SnGeO2, nanosheet, +2.4% uniaxial strain along the shortest lattice vector / GGA-PBE / IP 5.40 eV
AlIn3O6 (R3), biaxially strained by -3% in the (10-10) plane / GGA-PBE / electron effective mass m* 0.21 mₑ
K2TaNbO6 (P4/mmm), pressurized to 8 GPa / rSCAN (remark: doubtful) / hole conductivity effective mass (directional harmonic mean) 1.441 mₑ
Ba6SiGeO10 (I-42m) / HSE06@PBE / computed electronic band gap 4.93 eV